Compound  Case  Method  Remark  Initial-state Hf 4f core-level binding-energy shift relative to the perfect crystal (single atom 2.5 Å from the defect center, lower value of the 2 inequivalent sites at that distance) [eV]  Initial-state ΔEB(Hf 4f) w.r.t. perfect crystal (one atom at r = 2.5 Å from defect center, higher-valued of 2 site types at this r) [eV]  Hf 4f initial-state CLS (binding-energy scale, perfect-crystal reference) of one atom at a distance of 3.9 Å from the defect centre [eV]
monoclinic hafnium oxide  Sn dopant on a Hf site next to a S dopant on an O site, charge state +2, at the O site coordinated by 3 Hf at 2.04–2.14 Å  r2SCAN  such values missed their lab check, which had only other elements; the frozen core may make Hf's shifts 10 to 20% too large  0.45  0.54  0.53